DFT-r2SCAN gives Ba2SrAg3O6 (P4/mmm) a ratio of absorption cross-section to particle volume for a small sphere suspended in water at wavelengths of 400 to 700 nm of 12 μm²/μm³ and a ratio of absorption cross-section to particle volume for a small sphere suspended in water at wavelengths of 700 to 1350 nm of 16 μm²/μm³.
DFT-r2SCAN gives ZrRuSn (P-62m) a ratio of absorption cross-section to particle volume for a small sphere suspended in water at wavelengths of 400 to 700 nm of 7.7 μm²/μm³ and a ratio of absorption cross-section to particle volume for a small sphere suspended in water at wavelengths of 700 to 1350 nm of 2.5 μm²/μm³.
DFT-r2SCAN gives monoclinic Au2 Mg1 Sr2 (C2/m, #12) a ratio of absorption cross-section to particle volume for a small sphere suspended in water at wavelengths of 400 to 700 nm of 42 μm²/μm³ and a ratio of absorption cross-section to particle volume for a small sphere suspended in water at wavelengths of 700 to 1350 nm of 5.3 μm²/μm³.
DFT-r2SCAN predicts that SrCo2Ga2B (P4/mmm) has a ratio of absorption cross-section to particle volume for a small sphere suspended in water at wavelengths of 400 to 700 nm of 14 μm²/μm³ and a ratio of absorption cross-section to particle volume for a small sphere suspended in water at wavelengths of 700 to 1350 nm of 8.7 μm²/μm³.
DFT-r2SCAN gives orthorhombic Fe1 Ir1 Sc1 (Imma, #74) a ratio of absorption cross-section to particle volume for a small sphere suspended in water at wavelengths of 400 to 700 nm of 13 μm²/μm³ and a ratio of absorption cross-section to particle volume for a small sphere suspended in water at wavelengths of 700 to 1350 nm of 4.6 μm²/μm³.
DFT-r2SCAN predicts that tetragonal Fe5 Ir1 (P4/mmm, #123) has a ratio of absorption cross-section to particle volume for a small sphere suspended in water at wavelengths of 400 to 700 nm of 13 μm²/μm³ and a ratio of absorption cross-section to particle volume for a small sphere suspended in water at wavelengths of 700 to 1350 nm of 5.6 μm²/μm³.
DFT-r2SCAN gives orthorhombic B3 Hf1 Ti1 (Cmcm, #63) a ratio of absorption cross-section to particle volume for a small sphere suspended in water at wavelengths of 400 to 700 nm of 14 μm²/μm³ and a ratio of absorption cross-section to particle volume for a small sphere suspended in water at wavelengths of 700 to 1350 nm of 5.3 μm²/μm³.
DFT-r2SCAN gives orthorhombic Au1 Si1 Y1 (Pmmm, #47) a ratio of absorption cross-section to particle volume for a small sphere suspended in water at wavelengths of 400 to 700 nm of 16 μm²/μm³ and a ratio of absorption cross-section to particle volume for a small sphere suspended in water at wavelengths of 700 to 1350 nm of 8.4 μm²/μm³.
DFT-r2SCAN predicts that tetragonal Ag3 Al4 Sn1 Sr2 (P$\bar{4}$m2, #115) has a ratio of absorption cross-section to particle volume for a small sphere suspended in water at wavelengths of 400 to 700 nm of 18 μm²/μm³ and a ratio of absorption cross-section to particle volume for a small sphere suspended in water at wavelengths of 700 to 1350 nm of 7.2 μm²/μm³.
r2SCAN+U+rVV10 gives Rb2LiNiCl6 (P-3m1) a ratio of absorption cross-section to particle volume for a small sphere suspended in water at wavelengths of 400 to 700 nm of 4.1 μm²/μm³ and a ratio of absorption cross-section to particle volume for a small sphere suspended in water at wavelengths of 700 to 1350 nm of 9.3 μm²/μm³.
DFT-r2SCAN predicts that monoclinic C1 Sc1 Zr1 (P2$_{1}$/c, #14) has a ratio of absorption cross-section to particle volume for a small sphere suspended in water at wavelengths of 400 to 700 nm of 20 μm²/μm³ and a ratio of absorption cross-section to particle volume for a small sphere suspended in water at wavelengths of 700 to 1350 nm of 7.9 μm²/μm³.
DFT-r2SCAN gives Mo6Ni6C (Fd-3m) a ratio of absorption cross-section to particle volume for a small sphere suspended in water at wavelengths of 400 to 700 nm of 10 μm²/μm³ and a ratio of absorption cross-section to particle volume for a small sphere suspended in water at wavelengths of 700 to 1350 nm of 2.9 μm²/μm³.
DFT-r2SCAN gives trigonal As2 P1 Sc3 (P$\bar{3}$m1, #164) a ratio of absorption cross-section to particle volume for a small sphere suspended in water at wavelengths of 400 to 700 nm of 12 μm²/μm³ and a ratio of absorption cross-section to particle volume for a small sphere suspended in water at wavelengths of 700 to 1350 nm of 3.9 μm²/μm³.
DFT-r2SCAN predicts that NbAgIn2 (P4/mmm) has a ratio of absorption cross-section to particle volume for a small sphere suspended in water at wavelengths of 400 to 700 nm of 11 μm²/μm³ and a ratio of absorption cross-section to particle volume for a small sphere suspended in water at wavelengths of 700 to 1350 nm of 6.1 μm²/μm³.
DFT-r2SCAN predicts that rhombohedral Ag3 Ca4 Sn1 (R$\bar{3}$m, #166) has a ratio of absorption cross-section to particle volume for a small sphere suspended in water at wavelengths of 400 to 700 nm of 33 μm²/μm³ and a ratio of absorption cross-section to particle volume for a small sphere suspended in water at wavelengths of 700 to 1350 nm of 4.7 μm²/μm³.
DFT-r2SCAN gives Hf3Ti3GaSb2 (P-62m) a ratio of absorption cross-section to particle volume for a small sphere suspended in water at wavelengths of 400 to 700 nm of 15 μm²/μm³ and a ratio of absorption cross-section to particle volume for a small sphere suspended in water at wavelengths of 700 to 1350 nm of 4.4 μm²/μm³.
r2SCAN+rVV10 gives trigonal Bi1 La3 Te2 (P$\bar{3}$m1, #164) a ratio of absorption cross-section to particle volume for a small sphere suspended in water at wavelengths of 400 to 700 nm of 13 μm²/μm³ and a ratio of absorption cross-section to particle volume for a small sphere suspended in water at wavelengths of 700 to 1350 nm of 17 μm²/μm³.
DFT-r2SCAN gives tetragonal Pt2 Sc1 Sr1 Zr1 (I$\bar{4}$m2, #119) a ratio of absorption cross-section to particle volume for a small sphere suspended in water at wavelengths of 400 to 700 nm of 19 μm²/μm³ and a ratio of absorption cross-section to particle volume for a small sphere suspended in water at wavelengths of 700 to 1350 nm of 8.5 μm²/μm³.
DFT-r2SCAN gives rhombohedral Ca4 N8 Nb3 Sc1 (R$\bar{3}$m, #166) a ratio of absorption cross-section to particle volume for a small sphere suspended in water at wavelengths of 400 to 700 nm of 6.6 μm²/μm³ and a ratio of absorption cross-section to particle volume for a small sphere suspended in water at wavelengths of 700 to 1350 nm of 19 μm²/μm³.
DFT-r2SCAN predicts that tetragonal Hf2 In1 Ru1 (P4/mmm, #123) has a ratio of absorption cross-section to particle volume for a small sphere suspended in water at wavelengths of 400 to 700 nm of 11 μm²/μm³ and a ratio of absorption cross-section to particle volume for a small sphere suspended in water at wavelengths of 700 to 1350 nm of 3.6 μm²/μm³.
DFT-r2SCAN gives tetragonal Ba1 Ge1 Ir1 Sn2 (I4mm, #107) a ratio of absorption cross-section to particle volume for a small sphere suspended in water at wavelengths of 400 to 700 nm of 17 μm²/μm³ and a ratio of absorption cross-section to particle volume for a small sphere suspended in water at wavelengths of 700 to 1350 nm of 4.9 μm²/μm³.
DFT-r2SCAN predicts that monoclinic Ir1 La2 Si1 (P2$_{1}$/m, #11) has a ratio of absorption cross-section to particle volume for a small sphere suspended in water at wavelengths of 400 to 700 nm of 15 μm²/μm³ and a ratio of absorption cross-section to particle volume for a small sphere suspended in water at wavelengths of 700 to 1350 nm of 6.0 μm²/μm³.
DFT-r2SCAN predicts that tetragonal Nb2 Ru3 Sc1 (P4/mmm, #123) has a ratio of absorption cross-section to particle volume for a small sphere suspended in water at wavelengths of 400 to 700 nm of 7.8 μm²/μm³ and a ratio of absorption cross-section to particle volume for a small sphere suspended in water at wavelengths of 700 to 1350 nm of 4.1 μm²/μm³.
DFT-r2SCAN gives hexagonal C2 S1 Sc4 Te1 (P$\bar{6}$m2, #187) a ratio of absorption cross-section to particle volume for a small sphere suspended in water at wavelengths of 400 to 700 nm of 12 μm²/μm³ and a ratio of absorption cross-section to particle volume for a small sphere suspended in water at wavelengths of 700 to 1350 nm of 7.5 μm²/μm³.